Simulation summary

| formula | symmetry | system | theory | result |
|---|---|---|---|---|
| NbCrN(101) surface | No. 129 | 11.1 Å film | vdW-DF-cx | WF 3.82 eV |
| Pt8In(100) surface | No. 139 | 12.6 Å film | GGA-PBEsol | surface energy σ 2.32 J m⁻² |